First-principles data

Calculations on Ti₅ON₄ (Immm) (anion: N) with r2SCAN meta-GGA yield a reaction energy for hydrolysis to NH₃ of -1.43 eV per H₂O.